Simulation summary

[r2SCAN+rVV10//rev-vdW-DF2] Ru(CH2CHCHCH2)(PhEt) adsorbed on Ru(10-15) precovered with 5.9 O per nm², 1.69 nm² cell, PhEt: ethylbenzene (remark: the same calculation in rev-vdW-DF2 missed its lab check on clean surfaces; the layer rearranges into a higher form than its reference, and a lower one may exist; the search may have missed a lower arrangement of the layer): adsorption energy (negative if bound) = -3.31 eV, change in adsorption energy from the clean surface (positive if weaker) = 1.76 eV